At the a mean-field microkinetic model on r²SCAN+rVV10//rev-vdW-DF2 (worse than guessing on published processes) level, thermal ALD of Ir on Ir(111) from IrCl3, then (CH3)2NNH2 (doses: 10 Pa for 2 s then 100 Pa for 10 s, with 5 s purges) (remark: this model missed its lab check; no growth of Ir; that may be false, as this functional puts deposition too far uphill; not yet steady) shows a net Ir growth per cycle (100 °C) of 0.0098 atoms/nm². According to dielectric-dependent range-separated hybrid r²SCAN, P on Se's site beside a vacancy of Se across the layer in free-standing monolayer 2H-WSe2 has a most stable charge with Fermi level in mid gap of -1 e, a highest stable charge of 1 e and a lowest stable charge of -1 e.